{"formula": "orthorhombic Nb2Bi2SrO9", "xc": "an optimally tuned hybrid (PBE-based)", "optimally tuned short-range exact-exchange fraction [%]": 23.3, "WF spread Ω for the orbital used to tune the hybrid [Å²]": 1.30}
{"formula": "Hg3SiS2F6", "sg": "P-3m1, no. 164", "xc": "an optimally tuned hybrid (PBE-based)", "optimally tuned short-range exact-exchange fraction [%]": 28.0, "WF spread Ω for the orbital used to tune the hybrid [Å²]": 2.24}
{"formula": "CsSO2F", "sg": "P2_1/m, no. 11", "xc": "an optimally tuned hybrid (PBE-based)", "optimally tuned short-range exact-exchange fraction [%]": 48.2, "WF spread Ω for the orbital used to tune the hybrid [Å²]": 3.06}
{"formula": "hexagonal delafossite ScCuO2", "xc": "an optimally tuned hybrid (PBE-based)", "optimally tuned short-range exact-exchange fraction [%]": 29.1, "WF spread Ω for the orbital used to tune the hybrid [Å²]": 0.76}